Task: estimate the PBE0-D3(BJ)//ωB97X-D3(BJ) result for the protolytic elimination of HF from Ti(NH₂)F₃ + NH₃ to form Ti(NH₂)₂F₂ in the gas phase (remark: the same calculation in ωB97M-V missed its lab check on transition metals' reaction enthalpies).
Answer: ΔH of reaction at 298 K 96.2 kJ mol⁻¹

Task: estimate the r2SCAN+rVV10 result for a single Sb adatom at an A step (with a square microfacet) of Co(0001) (remark: this method missed its lab check on barriers).
Answer: activation energy for adatom hopping on the upper terrace 0.050 eV, E_d for hopping along the lower side of the step edge 0.338 eV, step-descent barrier by hopping, from the upper step edge 0.751 eV, Ehrlich–Schwöbel barrier via hopping (saddle-point energy at the step minus that on the terrace) 0.650 eV, downhill exchange barrier at the step, from the upper edge 0.243 eV and additional step-edge barrier for exchange descent, taken as descent saddle energy minus terrace saddle energy 0.142 eV